Calculated properties

Within DFT (PBEsol), the band of the rock of CH3 bonded to Si (mixed with the antisymmetric Si-C stretch of CH3 bonded to Si; motion of the slab's own bonds; the 2nd highest in wavenumber of 3 such; 5 modes per cell) at the reacting site after the step O-H* + HfCl4 → O-HfCl3* + HCl on (101) face of α-cristobalite SiO2 bearing 2.4 –OSi(CH3)3 and 2.4 –OH groups per square nanometer (1.6 nm² surface cell) (remark: such values missed their lab check in r2SCAN+rVV10; one of several forms of this termination; the product may have lower forms; less sure, as it couples to atoms that were held) is found to have a harmonic wavenumber (intensity-weighted mean) of 769 cm-1.